Computed values

## monolayer NbOF₂ in the NbOI₂ structure, fixed-cell uniform switching path, s the path length in the coordinates of every atom
r2SCAN+rVV10 results
remark: not checked against measurements
polar displacement of the metal atoms along the metal–oxygen chains at path length s = 0.12 Å: 0.08 Å
polar displacement of the metal atoms along the metal–oxygen chains at path length s = 0.26 Å: 0.01 Å
polar displacement of the metal atoms along the metal–oxygen chains at path length s = 0.35 Å: 0.00 Å
polar displacement of the metal atoms along the metal–oxygen chains at path length s = 0.49 Å: 0.00 Å
polar displacement of the metal atoms along the metal–oxygen chains at path length s = 0.61 Å: -0.05 Å
polar displacement of the metal atoms along the metal–oxygen chains at path length s = 0.69 Å: -0.08 Å